Calculated properties

Calculations on the reaction Co(NO)* → Co* + NO* on Co/Si-terminated CoSi(100) precovered with 15.4 Si per nm² (periodic surface cell of 1.17 square nanometres) with harmonic transition-state theory on RPBE//rev-vdW-DF2 (remark: the surface itself rearranges; the program warned about an electronic state; the layer rearranges into a higher form than its reference, and a lower one may exist) yield a log10 of the forward rate constant in s⁻¹ (200 °C) of 4.5, a log10 of the forward rate constant in s⁻¹ (300 °C) of 6.1 and a log10 of the forward rate constant in s⁻¹ (400 °C) of 7.1.

With harmonic transition-state theory on r²SCAN+rVV10//rev-vdW-DF2, we obtain for the reaction CH3CHCH2* → CH3CCH2* + H* on Co(0001) (remark: the same calculation in rev-vdW-DF2 missed its lab check on barriers) a log10 of the forward rate constant in s⁻¹ (200 °C) of 7.3, a log10 of the forward rate constant in s⁻¹ (300 °C) of 8.3, a log10 of the forward rate constant in s⁻¹ (400 °C) of 9.1, a log10 of the backward rate constant in s⁻¹ (300 °C, per site at unit coverages) of 9.2 and a log10 of the reaction probability per collision from the gas (300 °C) of 0.0.

Calculations on the reaction Rh(acac)(cod)* → Rh(CH3C(O)CHC(CH2)O)(cod)* + H* on Rh(111) precovered with 1.3 acac per nm² (1.57 nm² cell, acac: acetylacetonate, cod: 1,5-cyclooctadiene) with harmonic transition-state theory on r²SCAN+rVV10//rev-vdW-DF2 (remark: the same calculation in rev-vdW-DF2 missed its lab check on clean surfaces' barriers; the slab's lower magnetic state isn't used; may be too fast, as any rise to the separated fragments isn't counted) yield a log10 of the forward rate constant in s⁻¹ (200 °C) of 9.0, a log10 of the forward rate constant in s⁻¹ (300 °C) of 9.7 and a log10 of the forward rate constant in s⁻¹ (400 °C) of 10.1.

Calculations on the bond scission of adsorbed CH3CNHCH that gives CH3CNHC* and H* on ruthenium (0001) with harmonic transition-state theory on optB88-vdW//rev-vdW-DF2 (remark: the same calculation in rev-vdW-DF2 missed its lab check on barriers) yield a log10 of the forward rate constant in s⁻¹ (200 °C) of 8.1, a log10 of the forward rate constant in s⁻¹ (300 °C) of 9.0, a log10 of the forward rate constant in s⁻¹ (400 °C) of 9.6 and a log10 of the backward rate constant in s⁻¹ (300 °C, per site at unit coverages) of 7.1.